First-principles data

According to r2SCAN-D4/SMD//B3LYP-D4, aqueous-phase Si–N bond cleavage by H2O in the silicon nitride model cluster Si(OH)3-NHSiH3 (in water alone, 1 additional explicit solvent water, associative mechanism) (remark: this method missed its lab check; in ωB97M-V/SMD it lies below a neighboring minimum, so is no barrier from that side) has a Gibbs free energy change ΔG on going from the separated reactants to the second TS (Si–N scission) at 25 °C of 23.0 kJ mol⁻¹. According to LC-ωPBE-D3(BJ)/SMD//B3LYP-D4, the In(OH)2(H2O)-PH2 + HO2⁻ reaction in aqueous solution (In–P bond oxidation, InP cluster model) (1 M etchant, +3 explicit H2O, multi-step oxidation) (remark: this method missed its lab check; in ωB97M-V/SMD it lies below a neighboring minimum, so is no barrier from that side; includes the metal's uptake of water; the metal may hold too few waters) has a Gibbs free energy of TS2 (In–O bond formation) relative to the separated reactants at 25 °C of -355.8 kJ mol⁻¹.